DFT results

Calculations on InPSZn in #160 with PET-OMAD-S (machine-learned potential) yield a C44 of 25.84 GPa.
Calculations on Pb2F2ClBr in P4mm with PET-MAD-S 1.6 (machine-learned potential) yield a C44 of 19.37 GPa, a Poisson's ratio (Voigt–Reuss–Hill average) of 0.317, a vL (polycrystal) of 3.094 km s⁻¹, a polycrystalline shear wave velocity of 1.601 km s⁻¹ and a Debye temperature (elastic) of 191.6 K.
With PET-OMat-S (machine-learned potential), we obtain for Ti2CrMoAl12 intermetallic in #123 a C44 of 90.21 GPa, a Poisson's ratio (Voigt–Reuss–Hill average) of 0.204, a vL (polycrystal) of 7.497 km s⁻¹, a polycrystalline shear wave velocity of 4.573 km s⁻¹ and a Debye temperature (elastic) of 606.3 K.
With MACE-MPA-0 (machine-learned potential), we obtain for Ba3O7RhSb in #107 a C44 of 41.87 GPa.
Calculations on Ge5N8Si in #82 with MACE-MPA-0+D3(BJ) (machine-learned potential) yield a C44 of 134.5 GPa.
With DFT (PBE), we obtain for Cd2SSe in #166 a C44 of 32.25 GPa, a Poisson's ratio (Voigt–Reuss–Hill average) of 0.303, a vL (polycrystal) of 4.123 km s⁻¹, a polycrystalline shear wave velocity of 2.193 km s⁻¹ and a Debye temperature (elastic) of 259.6 K.
With PET-OMAD-S (machine-learned potential), we obtain for the magnesium thallium carbide MgTl2C2 in #164 a C44 of 12.22 GPa, a Poisson's ratio (Voigt–Reuss–Hill average) of 0.375, a vL (polycrystal) of 3.043 km s⁻¹, a polycrystalline shear wave velocity of 1.360 km s⁻¹ and a Debye temperature (elastic) of 179.3 K.
With DFT (PBEsol), we obtain for Sb4Si3 in #159 (remark: doubtful) a C44 of 9.47 GPa, a Poisson's ratio (Voigt–Reuss–Hill average) of 0.370, a vL (polycrystal) of 2.906 km s⁻¹, a polycrystalline shear wave velocity of 1.319 km s⁻¹ and a Debye temperature (elastic) of 144.7 K.
With PET-OMat-S (machine-learned potential), we obtain for Ta2Al3 intermetallic in #83 (in the unit cell of Ta2Ga3) a C44 of 99.71 GPa.
Calculations on the titanium nitride TiN in #225 (in the unit cell of ZrN) with DFT (PBEsol) yield a C44 of 127.8 GPa, a Poisson's ratio (Voigt–Reuss–Hill average) of 0.128, a vL (polycrystal) of 6.847 km s⁻¹, a polycrystalline shear wave velocity of 4.473 km s⁻¹ and a Debye temperature (elastic) of 641.0 K. Experimentally, unstrained TiN (cubic, Fm-3m) has a Poisson's ratio of 0.19. Experimentally, unstrained TiN (rock-salt (B1), Fm-3m) has a Debye temperature of 636 K.
With PET-OMAD-S (machine-learned potential), we obtain for SSeZn2 in #160 a C44 of 26.24 GPa, a Poisson's ratio (Voigt–Reuss–Hill average) of 0.307, a vL (polycrystal) of 4.763 km s⁻¹, a polycrystalline shear wave velocity of 2.515 km s⁻¹ and a Debye temperature (elastic) of 304.6 K.
With SevenNet-l3i5 (machine-learned potential), we obtain for Rh3Co3Al2 in P-6m2 a C44 of 43.94 GPa.
Calculations on Ge3MoSi5W3 in #99 with PET-OMAD-S (machine-learned potential) yield a C44 of 152.6 GPa.
With PET-OMAD-S (machine-learned potential), we obtain for Ge3P4 in #176 a C44 of 22.70 GPa, a Poisson's ratio (Voigt–Reuss–Hill average) of 0.314, a vL (polycrystal) of 4.635 km s⁻¹, a polycrystalline shear wave velocity of 2.412 km s⁻¹ and a Debye temperature (elastic) of 283.6 K.
Calculations on LiCdAuSn intermetallic in #216 with DFT (PBEsol) yield a C44 of 30.38 GPa and a Poisson's ratio (Voigt–Reuss–Hill average) of 0.430.
With r2SCAN meta-GGA, we obtain for fluorite-type Al2Pt in #225 a C44 of 50.73 GPa, a Poisson's ratio (Voigt–Reuss–Hill average) of 0.358, a vL (polycrystal) of 5.021 km s⁻¹, a polycrystalline shear wave velocity of 2.359 km s⁻¹ and a Debye temperature (elastic) of 306.7 K.